Simulation summary

Within HSE06, Ca₂Ni₂O₅ (P4/mmm) (+3.6% biaxial strain in the (110) plane, other dimensions held) (remark: doubtful) is found to have a theoretical min. direct gap of 0.817 eV.

Within r2SCAN-L, SnClF₃ (Cmcm) (at 4 GPa) is found to have a theoretical min. direct gap of 2.682 eV.